DFT results

| Crystal | System | Functional | Remark | ⟨dNN⟩ around O [Å] | Distance from O to its closest neighboring atom [Å] | Length of the longest bond between oxygen and its nearest neighbours [Å] | Distance of O from the ideal lattice position [Å] | Spin magnetic moment per dopant atom [μ_B] | Mean NN distance dNN of the replaced atom (undoped host) [Å] |
|---|---|---|---|---|---|---|---|---|---|
| F-43m phase of AlAs with O-for-As substitution at 6.25% of the As positions (doping level 1.4×10²¹ cm⁻³) | periodic doping, neutral charge state, lattice vectors held at pristine r2SCAN values, 3m symmetry at the dopant | r²SCAN | not checked against measurements | 2.247 | 1.919 | 3.231 | 0.69 | 0.98 | 2.459 |